RPBE run on HfSiO4 [Cmmm], neutral O vacancy (next to 2 Si), 24-atom cell, from the pure elements (remark: doubtful: it includes the strain energy of another functional's geometry) finished: formation energy E_f = 5.12 eV
HSE06 run on ordered In0.2Ga0.4Al0.4As [Cm, #8] finished: calculated largest gap near E_F = 1.087 eV, calculated E_gap (HOMO-LUMO) = 1.087 eV
PET-OMAD-S+D3(BJ) (machine-learned potential) run on ordered Sb2S1.5Te1.5 [Cm, #8], neutral interstitial H atom (H_{i}), 30-atom cell, from the pure elements finished: formation energy E_f = 0.83 eV
PBE run on beta-AuSe [C2/m] finished: DOS within ~0.2 eV of E_F = 0.158 states/eV per atom, ⟨v_F⟩ = 5.139 10⁵ m/s
PBEsol run on Li2GaAlO4 [C2/m] finished: isotropic shear modulus μ (Hill approximation) = 92.93 GPa, polycrystalline Young's modulus (Hill) = 228.5 GPa
r²SCAN run on MgSiO3 [R3c] finished: calculated minimum direct band gap = 6.515 eV; vs lab value: MgSiO3 (enstatite, Pbca): band gap 8.8 eV (300 K, normal-incidence specular reflectance)
r²SCAN run on Sc4AlRu3 [Im-3m] finished: V/N = 17.0 Å³ per atom
vdW-DF-cx run on ZrTa2C3 [Immm, #71], (001) facet, 14.5 Å film (remark: doubtful: it includes the strain energy of another functional's geometry) finished: surface formation energy = 4.18 J/m2
PET-OMAD-S+D3(BJ) (machine-learned potential) run on montroydite (HgO) [Pnma, #62], neutral vacancy on the O sublattice (VO), 32-atom cell, Hg-rich finished: formation energy E_f = 0.60 eV
PBEsol run on Ba2Ge [Pnma, #62], Ga replacing Ge (GaGe), 1 in 8 finished: a-axis lattice constant = 8.349 Å, cell length b = 5.326 Å, lattice parameter c = 10.10 Å, average nearest-neighbor distance at the 9-coordinate dopant site = 3.560 Å, per-atom volume change ΔV/V_0 = 0.166 %
PBE0@PBE run on InGaO3 [R32], neutral Ga-on-In antisite, 40-atom cell finished: calculated largest gap near E_F = 3.872 eV, calculated E_gap (HOMO-LUMO) = 3.872 eV; vs lab value: undoped InGaO3 (β-Ga2O3 type, C2/m): band gap 3.3 eV (approximate)
PBE+D3(BJ) run on ordered W0.5Mo0.5SSe [P3m1, #156], In replacing Mo (InMo), 1 in 4 finished: a-axis lattice constant = 3.273 Å, lattice parameter c = 12.36 Å, average nearest-neighbor distance at the 6-coordinate dopant site = 2.614 Å, per-atom volume change ΔV/V_0 = 3.169 %